Computed values

Compound  Space group  Theory  Result
MgPt6Sb  P4/mmm  r2SCAN meta-GGA  interband ε2 (3 eV) 19; interband ε2 (5 eV) 6.6
LaMg6In4  P-6m2  r2SCAN meta-GGA  plasma frequency 3.52 eV; rms Fermi velocity 6.16 ×10⁵ m/s; resistivity times mean free path 25.6 ×10⁻¹⁶ Ω m²; lowest plasma frequency 3.46 eV; highest plasma frequency 3.63 eV; resistivity times mean free path along best axis 22.1 ×10⁻¹⁶ Ω m²
C12H8BrF3N2O3  P-1  r2SCAN+rVV10  hole mass (at 24° from [10−1]) 7.8 m_e; hole mass (at 13° from [1−11]) 20 m_e; hole mass (at 17° from the normal to the ac plane) 30 m_e
VPd5  Amm2  r2SCAN meta-GGA  states at the Fermi level 0.89 per eV per atom
CaAc2NpO6  P2_1/c  r2SCAN+U  net moment 0.30 μB/atom
C14 HfAl2  -  r2SCAN meta-GGA  interband ε2 (0.5 eV) 64; interband ε2 (0.75 eV) 44; interband ε2 (1 eV) 41; interband ε2 (1.25 eV) 43; interband ε2 (1.5 eV) 31; interband ε2 (2 eV) 26
CaAgAu4  F-43m  r2SCAN meta-GGA  electrons per atom (filled shells, Ag 4d) 9.9; band centre from the Fermi level (filled shells, Ag 4d) -4.53 eV; electrons per atom (filled shells, Au 5d) 9.8; band centre from the Fermi level (filled shells, Au 5d) -4.83 eV
FeCu2Zn  P4mm  r2SCAN meta-GGA  wavelength (dip in reflectance) 480 nm; reflectance (dip in reflectance) 46 %
VSiP  C2/m  r2SCAN meta-GGA  permittivity at 633 nm (ε1) 20; permittivity at 633 nm (ε2) 29
FeNpBr6  P-31m  r2SCAN+U+rVV10  distance to the next valence band of its spin 0.07 eV
La2SbTe  R-3m  r2SCAN+rVV10  states at the Fermi level per eV per atom of its element (La 5d) 0.66; states at the Fermi level per eV per atom of its element (La 4f) 0.12; states at the Fermi level per eV per atom of its element (Sb 5s) 0.002; states at the Fermi level per eV per atom of its element (Sb 5p) 0.076; states at the Fermi level per eV per atom of its element (Te 5s) 0.003; states at the Fermi level per eV per atom of its element (Te 5p) 0.065
Sc3IrPd2Al3  P-62m  r2SCAN meta-GGA  elastic constant (C11) 149 GPa; elastic constant (C12) 117 GPa; elastic constant (C13) 97.7 GPa; elastic constant (C33) 183 GPa; elastic constant (C44) 44.6 GPa
Tl3Cu2PaS6  C2/m  HSE06 hybrid DFT  calculated band gap 0.45 eV
La5AsTe4  I4/mmm  r2SCAN+rVV10  nearest neighbours (La–As) 2.98 Å; nearest neighbours (La–Te) 3.21 Å
Sr2Ca3Au4  P2_1/c  r2SCAN meta-GGA  volume 27.9 Å³/atom
C16H16F3NO4  P-1  r2SCAN+rVV10 shifted to the HSE06 gap  refractive index at long wavelengths 1.69; electronic permittivity 2.87; refractive index at 589 nm 1.73; birefringence at long wavelengths 0.240; birefringence at 589 nm 0.279; Abbe number 24